First-principles data

When Ba3Hf2O7 (I4/mmm, no. 139) is calculated with HSE06+D3, the calculated least direct gap is 1.93 eV, the density is 7.51 g/cm³ and the energy above competing phases is 484 meV/atom.
We ran r2SCAN on CaCu2O4 (I4_1/a, no. 88) and found that its volume is 10.9 Å³ per atom.